Calculated properties

According to rVV10, a 2D form of Bi$_2$Al$_2$As$_3$I$_3$ (same cell size and shape as Bi$_2$Al$_2$As$_3$Br$_3$) (remark: doubtful) has an ionization energy of 5.0 eV.
According to PBEsol, MnCoNiPb [F-43m, #216] has a net magnetization of 1.3 μB/atom.
At the r2SCAN+rVV10 level, Zr2WSiO8 [R3m] (remark: doubtful: a missing or small moment may come from starting with too little spin, or none) shows a D(E) averaged from about 0.4 eV below to about 0.4 eV above E$_F$ of 0.350 states/eV per atom.
At the PBE+U level, Mn3Ru4AgO12 [Im-3] shows a lattice parameter a of 7.573 angstrom.
At the PBEsol level, a 2D form of MoVS$_3$Te (ε$_{biax}$ = +2.4% in plane) shows an average nearest-neighbour interatomic distance of 2.422 angstrom, a thickness t measured between outermost atomic centres of 3.337 angstrom, a distance from tellurium to the closest atom in its first coordination shell of 2.704 angstrom and a longest Te–neighbour distance in the first coordination sphere of 2.713 angstrom.
At the GFN1-xTB (tight binding) level, hexagonal diamond (carbon) (at a pressure of 6 GPa) shows a hole effective mass (harmonic mean over directions) of 0.546 m_e. In the lab, C (diamond, Fd-3m) at ambient pressure shows a hole mass of 0.75 m_e (Hall effective mass).
According to MACE-MPA-0 (machine-learned potential), PdCo3GeSi [Pmma] has an incompressibility of 189 GPa.
At the PBE0@PBE level, double perovskite Ba$_2$CaTeO$_6$ (at a pressure of 6 GPa) shows a computed direct gap E$_g$,dir of 6.274 eV.